First-principles data

With CCSD(T)//PBE0-D3(BJ), we obtain for the gas-phase reaction WO2HF → WO2 + HF (remark: not checked against measurements; the saddle lies below the separated products) an activation enthalpy at 298 K (one step) of 314.9 kJ/mol.
With PBE0-D3(BJ), we obtain for the gas-phase reaction HfCl3(NHtBu) → HfCl3(NH2) + Me2C=CH2 (remark: not checked against measurements) an activation enthalpy at 298 K (one step) of 260.8 kJ/mol and an activation entropy at 298 K and 1 bar (one step) of 17 J/(mol K).
Calculations on the gas-phase oxidative addition Rh(C2H4)Cp + NH3 → RhH(C2H4)(NH2)Cp with ωB97M-V//ωB97X-D3(BJ) (remark: this method missed its lab check on activation energies) yield an activation enthalpy at 298 K (from separated reactants, singlet path) of 31.6 kJ/mol.
Calculations on the gas-phase reaction SnMe(NMe2)3 + NH3 → Sn(NH2)(NMe2)3 + CH4 with ωB97M(2)//PBE0-D3(BJ) (remark: not checked against measurements; the barrier from the reactants' complex may be much higher) yield an activation enthalpy at 298 K (one step, from separated reactants) of 167.6 kJ/mol.